Simulation summary

1. CH2-bridged Si dimer with H on the left atom and SH on the right at +1% applied strain: Quantum ESPRESSO (PBE, equivalent core) Si 2p CLS (right atom) 0.89 eV
2. LaIrSi2 (Cmcm), (061) surface: r²SCAN work function φ 3.74 eV